Simulation summary

Task: estimate the r2SCAN+rVV10 result for the etch step (*Ge)2GeI2 + HI(g) → (*Ge)GeI3 + *GeH (HI breaking the Ge-Ge back bond; once the site has reacted with 1 HI) on (2×1)-reconstructed Ge(100) surface with each dimer atom capped by a single H (simulation cell of 1.28 nm²).
Answer: new Ge-I bond length in the product 2.58 Å and new Ge-H bond length in the product 1.54 Å